Computed values

Pt(111) [Fm-3m]/WS$_{2}$(0001) [P6$_{3}$/mmc] stack / r2SCAN+rVV10 / d$_{min}$ (film–substrate): 2.47 angstrom / interface dipole: 0.988 eV
BaH$_{2}$(100) [Pnma]/C(100) [Fd-3m] stack / r2SCAN+rVV10 / d$_{min}$ (film–substrate): 1.10 angstrom
Pnma HfSi(210) on Pmc21 AlGaN2(100) [wurtzite (11-20)] / r2SCAN+rVV10 / d$_{min}$ (film–substrate): 2.14 angstrom / interface dipole: 0.00771 eV
Au(100) [Fm-3m]/GeO$_{2}$(100) [P4$_{2}$/mnm] stack / r2SCAN+rVV10 / d$_{min}$ (film–substrate): 2.58 angstrom / interface dipole: -0.462 eV